Simulation summary

Calculations on copper niobium chloride (CuNbCl₆) [#143] with r2SCAN+D4 yield a volume per atom of 24.6 Å³ per atom.

With DFT-PBEsol, we obtain for HfTc2Al [Fm-3m] a volume per atom of 15.3 Å³ per atom.

With r2SCAN+rVV10, we obtain for silver mercury gallium selenide (Ag₃Hg₂Ga₃Se₈) [#3] a volume per atom of 25.2 Å³ per atom.

Calculations on potassium copper indium sulfide (KCuIn₂S₄) [#119] with DFT-r2SCAN yield a volume per atom of 23.8 Å³ per atom.